DFT results

Calculations on tantalum dioxybromide [P4/mmm, #123] with DFT-PBE yield an average volume per atom of 20.1 Å^3/atom.
With PET-OMAD-S (machine-learned potential), we obtain for Hf2CN [C2, #5] an average volume per atom of 11.8 Å^3/atom.